With HSE06 + SOC, we obtain for P for Si in plane 2 (site 1, with 2 Ge and 2 Si as neighbours) at a contact of amorphous Ti0.50(Si,Ge)0.50 on Si0.5Ge0.5, sample 15 a segregation energy from the bulk of -1.14 eV and a shift of the electron barrier of -0.390 eV.